[r2SCAN+rVV10] BiKNaS2 (Pc): modulus of rigidity = 8 GPa, elastic modulus = 21 GPa
[HSE06] Ba3Sc2O5F2 (I4/mmm): calculated minimum direct band gap = 5.71 eV
[r2SCAN+U] GaTi3O8 (P-1) (remark: the magnetic order is undecided): net magnetization = 0.08 Bohr magnetons per atom
[r2SCAN+rVV10] Cl4La2Ni (P21/m): V/N = 24.8 Å³/atom